Calculated properties

With r²SCAN+rVV10, we obtain for BaCuScSe3 (Cmcm) an atomic volume of 24 Å^3/atom. With r²SCAN+rVV10, we obtain for hexagonal ZrO (P-62m) a surface energy of the most stable facet and termination of 1.94 J/m2 and an electron work function for the energetically most favorable surface orientation and termination of 3.22 eV. Calculations on Hf4NbN4 (I4/m) with PBEsol yield a shear modulus G of 150 GPa and a modulus of elasticity of 377 GPa. Calculations on Be2Ge2As3P (C2) with r2SCAN yield a r2SCAN electronic dielectric constant of 10.72. Calculations on U3TiSn5 (P63/mcm) with r2SCAN (remark: the magnetic order is undecided) yield a maximum on-site magnetic moment of 2.56 μ_B, a Js of 0.11 T, an absolute value of the spin polarization at EF of 1 % and an E(lowest non-FM order) − E(FM) of -4 meV per magnetic atom. With r2SCAN, we obtain for the (221) dysprosium oxymolybdate surface (C2/c) a γ_surf of 1.0 J/m2. Calculations on Ga18O19(AsO4)5(NO3) (P1) with r²SCANh yield a computed energy gap including spin-orbit interaction of 3.81 eV, a density of 5.22 g/cm3 and an energy relative to competing phases of 37 meV per atom. With r2SCAN, we obtain for Sr5CaO6 (C2/m) a shear modulus G of 62 GPa and a modulus of elasticity of 153 GPa. Calculations on cesium trivanadate (P21/m) with r2SCAN yield a net magnetic moment μ of 0.0 Bohr magnetons per atom. Calculations on the (001) calcium pyrovanadate surface (P-1) with r2SCAN (remark: about 0.3 eV more on a face of like energy) yield a semilocal EA of 3.80 eV and an ionisation energy I at the semilocal level of 7.13 eV. Calculations on TaMo5 (C2/m) with r2SCAN yield an elongation of the Wulff shape of 1.01, a flatness of the crystal's equilibrium form of 1, an area fraction of the dominant facet family in the Wulff shape of 19 %, a Wulff-averaged surface energy of 3.15 J/m2, a formation energy of a 5 nm nanoparticle of 0.301 eV per atom and an equilibrium crystal shape (ECS) sphericity Ψ of 0.96. With r2SCAN, we obtain for SrGaGeH (P3m1) a heat of formation of -0.6 eV per atom. Calculations on ScTi4N5 (Immm) with r2SCAN yield a shear modulus G of 195 GPa and a modulus of elasticity of 473 GPa. With r²SCAN+U+rVV10, we obtain for the (11-1) Ca2TiWO6 surface (P21/c) a γ_surf of 1.6 J/m2. Calculations on ZrNb5C4 (C2/m) with r2SCAN yield a computed energy gap of 0.0 eV. With r²SCAN+rVV10, we obtain for the (100) surface of Sc3PbB (Pm-3m) a γ_surf of 1.6 J/m2. With HSE06, we obtain for La8MgGa7O24 (P-1) an atomic volume of 12 Å^3/atom. With r2SCAN, we obtain for Ge3Se2S (C2/m) a density of 5.28 g/cm3, an energy relative to competing phases of 128 meV per atom and a cohesive energy per atom of 3.41 eV per atom. Calculations on the (130) surface of LiMg2Ag2 (Cmcm) with r2SCAN yield a γ_surf of 0.9 J/m2. Calculations on the (112) CeCuAsH surface (P4/nmm) with r2SCAN yield a γ_surf of 1.0 J/m2. With r2SCAN, we obtain for the (11-20) Rh4AlGe3 surface (R3) a γ_surf of 1.4 J/m2. With r2SCAN, we obtain for the (10-10) Hf4AlC2N surface (P63/mmc) a γ_surf of 1.9 J/m2. With r2SCAN, we obtain for Y15VO16(O2)8 (Cm) a heat of formation of -3.1 eV per atom. Calculations on BaBi2O4 (C2/m) with HSE06 yield a computed energy gap of 3.8 eV.